Simulation summary

rosiaite-type MnSb2O6, (11-20)-oriented surface, 10.4 Å thick film by r2SCAN => nearest-neighbor distance averaged over all atoms 1.975 Å, film thickness measured between the outermost atomic centers 9.663 Å, minimum atomic pair distance r_min 1.870 Å